Simulation summary

Compound  Space group  System  Functional  Result
HfTaN2  P-6m2  at 6 GPa  PBEsol  density of states within about 0.2 eV of the Fermi energy 0.313 states/eV per atom; average electron speed at the Fermi level 5.062 10⁵ m/s
trigonal In₃Al₃N₂Sb₄  P3m1  -  PBEsol  density of states within about 0.4 eV of the Fermi energy 0.203 states/eV per atom
orthorhombic Na₃FeO₄  Pmn2₁  +0.8% isotropic strain within the (001) plane  LDA+U  calculated E_gap 0.34 eV
monoclinic ordered AlP₀.₅As₀.₅  C2  -  PBEsol  electron effective mass 0.33 m_e